Computed values

We ran HSE06 hybrid DFT on L12 AlCu3 in Pm-3m (at 3 GPa) and found that its softest optical mode frequency at q = 0 (negative if unstable) is 162.2 cm^-1. We ran PET-OMAD-S (machine-learned potential) on Ge₅SSeTe₃ in Cm, monoclinic and found that its softest optical mode frequency at q = 0 (negative if unstable) is 43.08 cm^-1. We ran r2SCAN meta-GGA on AsBi₃Nb₃Ta in Pmm2, orthorhombic and found that its E_form is 0.1 eV/atom. When MoV2S6 in R-3 is calculated with rVV10+SOC, the electronic DOS in a window of about ±0.2 eV centered on the Fermi energy is 0.638 states/eV per atom. We ran r2SCAN meta-GGA on HfRuZnZr in I4/mmm, tetragonal and found that its softest optical mode frequency at q = 0 (negative if unstable) is 94.14 cm^-1. We ran MACE-MPA-0 (machine-learned potential) on O₈Pb₆Si in F4̄3m, cubic (remark: without LO-TO splitting) and found that its highest phonon wavenumber at q = 0 (without LO–TO splitting) is 790 cm^-1. When SrTiO₃ (strontium titanate) in R3̄, rhombohedral ((101̄0) in-plane biaxial strain of +3%, no out-of-plane cell relaxation) is calculated with r2SCAN meta-GGA, the total energy per atom referenced to zero strain is 19.79 meV/atom and the ⟨σ_∥⟩ (tension positive) is 7.449 GPa. When Cr₂MoN₄V in P3m1, trigonal is calculated with MACE-MPA-0 (machine-learned potential) (remark: without LO-TO splitting), the highest phonon wavenumber at q = 0 (without LO–TO splitting) is 540 cm^-1.